Simulation summary

At the DFT (r2SCAN) level, an O atom (bonded to 1 In and 3 Zn; 3.37 Å from the defect) at an O vacancy (charge 0; the missing O was bonded to 3 In; nearest metals In at 1.5 Å, In at 2.2 Å, In at 2.6 Å, In at 3.5 Å and Zn at 3.5 Å) in amorphous oxide with a metal composition of In:Ga:Zn = 5:1:6 (remark: such values missed their lab check; a learned potential made the glass; includes a lasting rearrangement of the glass) shows a C_Q(¹⁷O) of -3.01 MHz and an EFG tensor asymmetry of 0.51.